Calculated properties

[HSE06 hybrid DFT] Hg2Be3Se3Te2 (space group Cm): formation energy = -0.49 eV per atom
[DFT (PBEsol)] TlHg2AgTe4 (space group I-42m): formation energy = -0.10 eV per atom
[DFT (PBEsol)] AuCaBa2 (space group P4/mmm): formation energy = -0.34 eV per atom
[DFT-LDA] Al2InSc3N6 (space group P-3m1): formation energy = -1.64 eV per atom
[HSE06 hybrid DFT] CrHf5 (space group Cmmm): formation energy = 0.26 eV per atom
[DFT-LDA] BiAu5F8 (space group C2/m) (remark: doubtful: it includes the strain energy of another functional's geometry): formation energy = -0.97 eV per atom
[LAK] PdRu7 (space group Im-3m): formation energy = 0.60 eV per atom
[DFT (PBEsol)] InPtRh2B (space group P4/mmm): formation energy = -0.39 eV per atom